{"formula": "orthorhombic ordered Mg0.5Zn0.5O", "sg": "Pmc2_1, orthorhombic", "case": "Cu(Zn) center, alloy with an ordered atomic arrangement", "xc": "r²SCAN", "QTAIM charge of the Cu atom with the defect in the +1 charge state [e]": 1.32, "QTAIM charge of the Cu atom with the defect in the 0 charge state [e]": 1.13, "QTAIM charge of the Cu atom with the defect in the -1 charge state [e]": 0.63}